Computed values

Formula  Symmetry  Functional  Width of the fully spin-polarized energy window below the VBM [eV]  Width of the fully spin-polarized energy window above the CBM [eV]
Ce1 Nb1 O6 Ra2  C2/m, #12  r2SCAN+U  3.05  0.06